| Formula | Symmetry | Theory | Calculated minimum direct band gap [eV] |
|---|---|---|---|
| orthorhombic Na₂MnBr₂Cl₂ | Cmmm | DFT-HSE06 | 4.58 |